{"formula": "VN", "sg": "I41md", "xc": "GGA-PBEsol", "isotropic shear modulus μ (Hill approximation) [GPa]": 295.8, "isotropic Young's modulus in the Voigt–Reuss–Hill (VRH) scheme [GPa]": 698.4, "elastic modulus C11 [GPa]": 832.6, "elastic modulus C12 [GPa]": 151.9, "elastic modulus C13 [GPa]": 153.8, "elastic modulus C33 [GPa]": 703.3, "expt.": "VN (Fm-3m): shear modulus = 159 GPa (isotropic average); VN (cubic, Fm-3m): Young's modulus = 380 GPa (298 K)"}
{"formula": "ordered NbTe0.25S1.75", "sg": "P3m1", "case": "sheared by +2.25% between the [11-20] and [0001] axes", "xc": "r²SCAN+D3(BJ)", "DOS within ~0.4 eV of EF [states/eV per atom]": 0.520, "ΔE vs. the undeformed cell [meV atom⁻¹]": 0.467, "shear component of the stress tensor [GPa]": 0.331}
{"formula": "Ti3VC4", "sg": "Cmmm", "xc": "MACE-MPA-0 (machine-learned potential)", "cell volume per atom [Å^3/atom]": 9.8}
{"formula": "NbTi2Si2C5", "sg": "P3m1", "xc": "MACE-MPA-0 (machine-learned potential)", "cell volume per atom [Å^3/atom]": 12.3}